First-principles data

Sc<sub>3</sub>TaS<sub>7</sub> (space group #66) by a learned potential, quasi-harmonic to first order, on a structure that the potential relaxed and DFT didn't => mean linear thermal expansion at 300 K by a learned potential 10.9 10⁻⁶/K, mean linear thermal expansion from 300 to 1000 K by a learned potential 11.7 10⁻⁶/K, mean Grüneisen parameter at 300 K by a learned potential 0.81, thermal pressure coefficient at 300 K by a learned potential 1.20 MPa/K, thermal expansion along a at 300 K by a learned potential 14.5 10⁻⁶/K, thermal expansion along b at 300 K by a learned potential 8.5 10⁻⁶/K
OsBeGe (space group #107) by r2SCAN => shear modulus 174 GPa, Young's modulus 416 GPa
Mg2PtAg (space group Fm-3m) by r2SCAN+rVV10 => bulk modulus 104 GPa
SnBiSb2 (space group R-3m) by r2SCAN+rVV10 => magnetic moment 0.00 μB per atom
Ni5Al6O14 (space group C2/m) by r2SCAN => shear modulus 109 GPa, Young's modulus 276 GPa
La<sub>3</sub>MgSb<sub>5</sub>(11-20) surface (space group #193) by r2SCAN => surface energy 0.59 J/m²
tolovkite (IrSbS) (space group #198) by HSE06 => calculated least direct gap 2.32 eV
Gd<sub>9</sub>Ti<sub>6</sub>TaO<sub>28</sub> (space group #1) by r2SCAN, with HSE06's ε∞ => static dielectric constant 86.6
SbP (space group #36) by r2SCAN+D4 => volume 25.4 Å³ per atom
K2TlZn6Sc3O12 (space group C2/m) by r2SCAN => formation energy -2.24 eV per atom
Ti<sub>4</sub>SiN<sub>3</sub> (space group #166) by r2SCAN => density 4.99 g/cm³, energy above competing phases 31 meV/atom, cohesive energy 6.35 eV/atom, states at Fermi level 0.41 per eV per atom
LiHoMgWN<sub>4</sub> (space group #7) by r2SCAN => formation energy -1.20 eV per atom
ReMn<sub>2</sub>B (space group #63) by r2SCAN => bulk modulus 202 GPa
CrB<sub>4</sub>O<sub>6</sub>N (space group #176) by r2SCAN+U => free path beyond which half of the heat is carried at 300 K by the Boltzmann equation in r2SCAN+U 52.8 nm, share of the heat-carrying phonons' scattering that is by four-phonon collisions at 300 K by the Boltzmann equation in r2SCAN+U 14.8 %
CaNiCuP<sub>2</sub>(112) surface (space group #119), no spin by r2SCAN => surface energy 1.00 J/m²
AgBO<sub>2</sub> (space group #9) by r2SCAN => volume 14.3 Å³ per atom